BaCu2O4 in Imma was studied in HSEsol, where its enthalpy of formation equals -1.24 eV per atom.
Within r²SCAN, N2 Ti1 Zn1(01-11) in P3m1 (remark: may be polar) is found to have a γ_surf of 1.52 J/m^2.
B3 ZnO was studied in DD-r2SCANH with spin-orbit coupling, where its lowest direct band-to-band transition energy minus band gap in DD-r2SCANH equals 0.00 eV.
Within r²SCAN, Ga1 Ge1 Ir2 Mg1 Pt1 in Pnma is found to have a net magnetization of 0.00 μB per atom.
Within GGA-PBEsol, Ga3 La1 Pd2(11-20) in P6/mmm is found to have a work function φ of 4.03 eV.
Lu3Th7Pt7Au3Pb7Sn3 in R3m was studied in r2SCAN+rVV10, where its net magnetization equals 0.00 μB per atom.
Within the study of adsorption in HSE06 (starting from r2SCAN's structures), Ir1 Ru1 Zn6(0001) in P-3m1 is found to have a hybrid-DFT (HSE06) adsorption energy for *C of 4.10 eV, an adsorption energy E_ads of CH3 calculated with the HSE06 hybrid functional of 0.91 eV and a HSE06 adsorption energy difference E_ads(C) − E_ads(CH3) of 3.19 eV.
Within a hydrogen-like model (on r2SCAN+rVV10's band mass), Ta on Mo's site in Mo2SeS3 in P3m1 (remark: a hydrogen-like estimate) is found to have a depth of the deepest CTL from the closest band edge of 0.09 eV and a tantalum acceptor depth relative to the valence band edge of 0.09 eV.
As2 Mo1 O12 Th2 in C2/c was studied in r²SCAN, where its net magnetization equals 0.00 μB per atom.
As4 O12 Pb1 in R-3 was studied in r²SCAN, where its mean atomic volume equals 13.8 Å³ per atom.
C1 Nb2 S2 in Cmmm was studied in r²SCAN, where its calculated energy gap equals 0.00 eV. As measured, C1 Nb2 S2 (MXene) has a band gap of 0 eV (a metal, no gap).
Cs4 Cu2 Ga2 Li4 S3 Se5 in P1 was studied in DD-RSH-CAM with spin-orbit coupling, where its calculated energy gap equals 4.05 eV.